With HSE06 ΔSCF on r2SCAN+rVV10 geometries, we obtain for a surface O atom (bonded to 2 Zr, and to Si of the adsorbate; level with the adsorbate-free surface's top heavy atom) beside intact adsorbed SiH4 on clean (-111) face of ZrO2 in the monoclinic phase (coverage 0.75 per nm²) (remark: its lab check passed, but had no case like this; at best metastable, as a reacted form is lower) an O 1s core ionization energy (relative to the vacuum level of the surface with no adsorbate, calibrated using one experimental peak) of 535.08 eV and an O 1s CLS relative to the substrate component of -0.09 eV.

With PBEsol ΔSCF on r2SCAN+rVV10 geometries, we obtain for a surface O atom (bonded to 2 Hf, and to Si of the adsorbate; 0.1 Å above the adsorbate-free surface's top heavy atom) beside reacted SiMe2Cl2 (split into C2H6ClSi (on Hf and O) and Cl (on Hf)) on bare monoclinic HfO2(-111) (coverage 0.76 per nm²) (remark: its lab check passed, but had no case like this; other products may be lower) an O 1s core ionization energy (relative to the vacuum level of the surface with no adsorbate, calibrated using one experimental peak) of 536.61 eV and an O 1s CLS relative to the substrate component of 0.96 eV.

Calculations on a surface O atom (bonded to H and Si, and to Si of the adsorbate; 3.3 Å below the adsorbate-free surface's top heavy atom) beside intact adsorbed SiCl2 on α-cristobalite SiO2(101) with 2.4 OSiMe3 and 2.4 OH per nm² (coverage 0.61 per nm²) with r2SCAN ΔSCF on r2SCAN+rVV10 geometries (remark: its lab check passed, but had no case like this; one of several forms of this termination; at best metastable, as a reacted form is lower) yield an O 1s core ionization energy (relative to the vacuum level of the surface with no adsorbate, calibrated using one experimental peak) of 538.95 eV, an O 1s CLS relative to the substrate component of 1.68 eV, an O 1s CLS in the initial-state approximation, relative to the substrate peak of 1.84 eV and a core-hole screening contribution to the O 1s BE shift relative to the substrate signal of -0.16 eV.

With HSE06 ΔSCF on r2SCAN+rVV10 geometries, we obtain for a surface O atom (bonded to H and 2 Ti; 1.3 Å below the adsorbate-free surface's top heavy atom) beside intact adsorbed SiCl4 on hydroxylated anatase TiO2(001), with 4.7 terminal OH per nm² (coverage 0.78 per nm²) (remark: its lab check passed, but had no case like this; the real surface's full reconstruction is left out) an O 1s core ionization energy (relative to the vacuum level of the surface with no adsorbate, calibrated using one experimental peak) of 537.10 eV and an O 1s CLS relative to the substrate component of 1.35 eV.

Calculations on an O atom (in O2Ru; bonded to Ru, and to 3 W of the surface) of reacted RuO4 (split into O2Ru (on W) and 2 × O (on W)) on W(110), with half a layer of O in threefold hollows (2×1) (coverage 0.88 per nm²) with PBEsol ΔSCF on r2SCAN+rVV10 geometries (remark: its lab check passed, but had no case like this; other products may be lower) yield an O 1s binding energy (referenced to the Fermi level, calibrated to one measured line) of 530.93 eV.

With PBEsol ΔSCF on r2SCAN+rVV10 geometries, we obtain for a surface O atom (bonded to 3 Mg, and to Mg of the adsorbate; level with the adsorbate-free surface's top heavy atom) beside the adsorbed product of the step O-Mg(C5H5)* + O3 → O-Mg(C5H5O3)* (earlier: MgCp2 binds at O-H and loses Cp as CpH) on (111) facet of MgO, hydroxylated to 13.1 bridging OH per nm² (coverage 1.09 per nm²) (remark: its lab check passed, but had no case like this; the product may have lower forms) an O 1s core ionization energy (relative to the vacuum level of the surface with no adsorbate, calibrated using one experimental peak) of 531.55 eV and an O 1s CLS relative to the substrate component of -0.82 eV.

Calculations on a surface O atom (bonded to 5 Al; 2.2 Å below the adsorbate-free surface's top heavy atom) beside the adsorbed product of the step CCTBA → CO* + C11H10Co2O5* (CCTBA dissociates at its Co-C bond) on clean α-Al2O3(0001) surface (coverage 0.73 per nm²) with HSE06 ΔSCF on r2SCAN+rVV10 geometries (remark: its lab check passed, but had no case like this; the product may have lower forms) yield an O 1s core ionization energy (relative to the vacuum level of the surface with no adsorbate, calibrated using one experimental peak) of 535.55 eV and an O 1s CLS relative to the substrate component of 0.31 eV.

Calculations on an O atom (in ClMoO2; bonded to Mo, and to Ga of the surface) of reacted MoO2Cl2 (split into ClMoO2 (on Ga and O) and Cl (on Ga)) on bare β-Ga2O3 (010) surface (coverage 0.73 per nm²) with HSE06 ΔSCF on r2SCAN+rVV10 geometries (remark: its lab check passed, but had no case like this; the surface is metastable, as it has a lower form; other products may be lower) yield an O 1s core ionization energy (relative to the vacuum level of the surface with no adsorbate, calibrated using one experimental peak) of 537.04 eV and an O 1s CLS relative to the substrate component of 0.75 eV.